First-principles data

Task: estimate the rev-vdW-DF2 result for the reaction C2H4* → 2 CH2* on Si-terminated HfSi(210) (axes b < c < a) (remark: not checked against measurements).
Answer: reaction energy (each species adsorbed separately) -0.40 eV

Task: estimate the optB86b-vdW on r²SCAN geometries result for vacancy-mediated In diffusion in RuTi in Pm-3m (on the Ru sublattice, in a pair with one Ru vacancy) (remark: the same calculation in r2SCAN missed its lab check; a structure wasn't relaxed in its final electronic state; an upper bound).
Answer: activation energy of diffusion at a fixed vacancy concentration 3.89 eV